{"formula": "intermetallic Ti3Zn", "sg": "Pm-3m, No. 221", "xc": "r2SCAN meta-GGA", "B0 [GPa]": 108}